Calculated properties

Q: What does PBE+D2 give for CdZnTe2 (P-4m2)?
A: The calculated minimum direct energy gap is 0.716 eV.